Computed values

Formula & Space group & Case & Method & Average volume per atom [Å³ per atom] \\
\hline
Ag0.25Cu0.75InSe2 & I-42d, No. 122 & chemically disordered alloy & r2SCAN+rVV10 & 25 \\
BaCaPd & Pmma & - & r2SCAN+rVV10 & 34 \\
Sn0.619W0.381S2 & P-3m1, No. 164 & chemically disordered alloy & r2SCAN+rVV10 & 22 \\
Mg0.867Pt0.133S & Fm-3m, No. 225 & chemically disordered alloy & r2SCAN & 18 \\
Ni0.5Fe1.5GeO4 & Fd-3m, No. 227 & chemically disordered alloy & r2SCAN+U & 11 \\
CuZn2InSe4 & I-42m & - & r2SCAN & 24 \\
Mn0.233Ga0.767Ni & Pm-3m, No. 221 & chemically disordered alloy & r2SCAN & 12 \\
BaSr2AlO4F & I4/mcm, No. 140 & - & r2SCAN & 15 \\